Simulation summary

Task: estimate the MACE-MPA-0 (machine-learned potential) result for MnCr2Te4 (C2/m) (remark: without LO-TO splitting).
Answer: highest phonon wavenumber at q = 0 (without LO–TO splitting) 200 1/cm

Q: What does SevenNet-l3i5 (machine-learned potential) give for In₃LiO₂ (R-3m) (remark: doubtful: it relaxed to a cell whose proportions differ from the given one's by over 8%)?
A: The min. optical phonon freq. at Γ (imag. as negative) is -146.2 1/cm.

Task: estimate the DFT (PBE) result for TaWSi4 (C2/m).
Answer: smallest first-neighbour distance of silicon 2.640 angstrom and longest Si bond length in the first coordination shell 2.702 angstrom

Q: What does r2SCAN+D3(BJ) give for MoRu₃ (P6₃/mmc) (biaxially strained by +3% in the (0001) plane)?
A: The electronic density of states near the Fermi level (within about 0.2 eV) is 0.947 states/eV per atom, the E_strained − E_unstrained is 44.21 meV atom⁻¹ and the average of the two in-plane principal stresses (tension taken as positive) is 15.57 GPa.